Calculated properties

At the HSE level, SrIrF$_{5}$ (C2/c) shows a computed smallest valence-to-conduction band separation at the same k-point of 2.93 eV, a computed band gap with SOC of 2.81 eV and a computed minimum vertical band gap in the presence of SOC of 2.81 eV.